| crystal | case | functional | remark | initial-state O 1s binding-energy shift (relative to its element's mean in the defect-free film) [eV] | initial-state O 1s binding-energy shift (relative to the same atom without the defect) [eV] |
|---|---|---|---|---|---|
| amorphous InGaZnO4 (cooled at 3 K/ps) | O atom (bonded to 1 Ga and 2 Zn; 3.36 Å from the defect) at an O vacancy (charge 0; the missing O was bonded to 1 In, 1 Ga and 1 Zn; nearest metals Ga at 1.5 Å, Zn at 1.8 Å, In at 1.8 Å, In at 3.4 Å and Zn at 3.4 Å) | r2SCAN meta-GGA | not checked against measurements; a learned potential made the glass; with the core hole its sign may differ | -0.45 | -0.19 |